Simulation summary

ScZr2Zn5 in I4/mmm, (100) facet, slab thickness = 6.6 Å by LDA (remark: doubtful: it includes the strain energy of another functional's geometry) -> specific surface energy 1.98 J/m²
Ti6RhCu in I4/mmm, (100) facet, slab thickness = 6.4 Å by PBEsol -> calculated band gap Eg 0.00 eV
In3Ga2As5 in C2 by MACE-MPA-0 (machine-learned potential) -> formation enthalpy -0.28 eV atom⁻¹
Sc3CuO in Cmcm, neutral V(Cu) center, calculated in a cell of 30 atoms by HSE06 -> mean density of states in a window of roughly ±0.4 eV centred on EF 0.582 states/eV per atom
RuFeAl2 in Fm-3m, Pb substituting for Al, 1 in 16 by r2SCAN (remark: doubtful: two programs disagree under PBEsol) -> ΔE_sub 2.47 eV
rock-salt ScSe in Fm-3m, Ta substituting for Sc, 1 in 16 by r2SCAN-L -> mean density of states in a window of roughly ±0.4 eV centred on EF 0.640 states/eV per atom
MgSiO3 post-perovskite, (110) facet, slab thickness = 5.2 Å by HSE06 -> calculated band gap Eg 5.37 eV; vs measured: bulk MgSiO3 (enstatite, Pbca): band gap = 8.8 eV (300 K, normal-incidence specular reflectance)
La9Co2Sn3 in P-3m1, neutral V(Co) center, calculated in a cell of 28 atoms by LDA -> mean density of states in a window of roughly ±0.4 eV centred on EF 0.926 states/eV per atom
ZnCd5O6 in P31m by PBEsol -> G_VRH 19.06 GPa, isotropic Young's modulus in the Voigt–Reuss–Hill (VRH) scheme 54.08 GPa, mixing energy relative to ZnO and CdO in the P63mc structure 5.363 meV atom⁻¹, Poisson's ratio from the Hill-averaged bulk and shear moduli 0.418, longitudinal wave velocity of the polycrystalline aggregate 4.549 km/s, transverse elastic wave velocity in the polycrystal 1.705 km/s
LaCuO3 in P21/c, (001) surface, 12.5 Å film by r2SCAN+D4 -> calculated band gap Eg 1.21 eV
SrPbTi6O14 in Pm by PBEsol -> absorption edge at α = 10 μm⁻¹ 3.159 eV, reflectance (589 nm) 21.70 %, RI at 589 nm 2.744, k (589 nm) 0.000, RI at 193 nm 2.319, k (193 nm) 1.318
LaLuO3 in P-6m2 by r2SCAN -> V/N 20.1 Å^3/atom